RPA@r²SCAN run on BeZnB (space group No. 216) finished: formation energy per atom = 0.3 eV per atom